Computed values

[DFT (LDA)] ruthenium metal (Ru), (111) slab, ~13 Å thick, outermost Ru replaced by Ni: average nearest-neighbor distance = 2.538 Å, vertical distance between the top and bottom atoms = 10.40 Å, substituent–host nearest-neighbor distance in the film = 2.497 Å
[DFT-PBE] (100)-oriented NiCo2Fe3 surface (Cmmm, #65), 7.8 Å thin film: average nearest-neighbor distance = 2.423 Å, slab thickness between the outermost nuclei = 6.032 Å, min. internuclear distance = 2.379 Å
[DFT-PBEsol] Au (Im-3m), (111) surface, 3.7 Å film: average nearest-neighbor distance = 2.678 Å, slab thickness between the outermost nuclei = 2.622 Å, min. internuclear distance = 2.622 Å
[DFT-PBEsol] C54 TiGe2 (Fddd), (100) surface, 6.2 Å film: average nearest-neighbor distance = 2.543 Å, slab thickness between the outermost nuclei = 5.058 Å, min. internuclear distance = 2.506 Å